{"formula": "Rb4AgCl6", "sg": "P4/mnc", "xc": "r2SCAN+rVV10 shifted to the HSE06 gap", "calculated offset of the absorption onset above the band gap [eV]": 0.11, "direct optical absorption onset E_onset at 10 μm⁻¹ [eV]": 2.28, "optical absorption coefficient for vertical transitions at a wavelength of 589 nm [per μm]": 1.2, "ideal solar cell efficiency η (thickness L = 0.5 μm, direct absorption) [%]": 22.6}
{"formula": "BaLuCuFeO5", "sg": "P4mm", "xc": "r2SCAN+U", "electron DOS effective mass [mₑ]": 2.3, "effective density of states at the conduction band edge at room temperature [cm⁻³]": 8.9e+19, "energy distance to the next-lowest conduction band with the same spin orientation [eV]": 1.67, "hole effective mass mh* [mₑ]": 0.57, "density-of-states mass md* for holes [mₑ]": 2.6, "effective valence band density of states (300 K) [cm⁻³]": 1e+20}
{"formula": "Pd4Au3In", "sg": "I4/mmm", "xc": "r2SCAN", "density of electronic states at εF [per eV per atom]": 0.17}
{"formula": "Ba3La2UN6", "sg": "C2/m", "xc": "r2SCAN", "6d orbital population per U atom (occupied states)": 2.1, "occupied U 6d band center relative to the valence band maximum [eV]": -2.37, "5f orbital population per U atom (occupied states)": 2.6, "occupied U 5f band center relative to the valence band maximum [eV]": -1.24, "2p orbital population per N atom (occupied states)": 4.1, "occupied N 2p band center relative to the valence band maximum [eV]": -1.52}
{"formula": "Cs3LaI6", "sg": "P42/m", "xc": "r2SCAN shifted to the HSE06 gap + spin-orbit coupling", "direct optical absorption onset E_onset at 1 μm⁻¹ [eV]": 4.01, "calculated offset of the absorption onset above the band gap [eV]": 0.08, "direct optical absorption onset E_onset at 10 μm⁻¹ [eV]": 4.33, "optical absorption coefficient for vertical transitions at a wavelength of 589 nm [per μm]": 0.00, "ideal solar cell efficiency η (thickness L = 0.5 μm, direct absorption) [%]": 0.0}
{"formula": "Mg2NbN3", "sg": "C2/c", "xc": "HSE06", "calculated direct band gap [eV]": 3.02, "calculated energy gap including spin-orbit interaction [eV]": 2.31}
{"formula": "calcium aluminum silicon nitride (CaAlSiN3)", "sg": "P21", "xc": "r2SCAN + spin-orbit coupling", "valence-band spin-splitting energy [meV]": 0.00, "spin splitting of the conduction band [meV]": 0.00}
{"formula": "Ba2NiTcO6", "sg": "R-3m", "xc": "r2SCAN+U", "mean combined spin moment of each Ni atom and the polarization it induces [μB]": 2}